Calculated properties

1. hydrogen-terminated silicon (100)-(2×1) with singly capped dimer atoms, modified by adding 3.4 × 10¹⁴ cm⁻² of HCl, recoil ejection of SiCl3 from the surface, kick along the outward normal to the group SiCl3 as a whole, which has 1 Si-Si bond to the surface and whose Si lies 1.19 Å below the highest atom, 1.18 nm² cell at 0 K, one trajectory after a recoil of 4.373 eV: r2SCAN molecular dynamics gain in potential energy (at 20.59 fs) 0.51 eV, gain in potential energy (at 44.79 fs) 1.31 eV, gain in potential energy (at 73.39 fs) 2.33 eV, gain in potential energy (at 112.99 fs) 3.37 eV, gain in potential energy (at 189.99 fs) 3.25 eV